We ran r2SCAN meta-GGA on tetragonal copper zinc tin sulphide (Cu2ZnSnS4) (space group No. 82) (-2.4% (001) biaxial strain) and found that its perpendicular strain ε⊥ along the (001) normal is 2.962 %.

When tetragonal Mn4SeTe3 (space group No. 99) (+0.5% (001) biaxial strain) is calculated with rev-vdW-DF2, the perpendicular strain ε⊥ along the (001) normal is -0.437 %.

When tetragonal Pb2HfTiO6 (space group No. 87) (+1.6% (001) biaxial strain) is calculated with DFT (PBEsol), the perpendicular strain ε⊥ along the (001) normal is -1.143 %.

We ran PBE+D3(BJ) on LiCuBr2 (space group P-4m2) (-0.75% biaxial strain in the (001) plane) and found that its perpendicular strain ε⊥ along the (001) normal is 1.326 %.

When tetragonal Fe5Co4Pd (space group No. 123) (-0.5% (001) biaxial strain) is calculated with DFT (PBEsol), the perpendicular strain ε⊥ along the (001) normal is 0.669 %.

When tetragonal Sn5MgO6 (space group No. 99) (+2.25% (001) biaxial strain) is calculated with r²SCAN+D3(BJ), the perpendicular strain ε⊥ along the (001) normal is -2.212 %.

We ran r2SCAN meta-GGA on tetragonal barium metatitanate (BaTiO3) (space group No. 87) (-1% (001) biaxial strain) and found that its perpendicular strain ε⊥ along the (001) normal is 0.714 %.

When CuAu-I AlInAs2 (+1.2% (001) biaxial strain) is calculated with DFT (PBEsol), the perpendicular strain ε⊥ along the (001) normal is -1.336 %.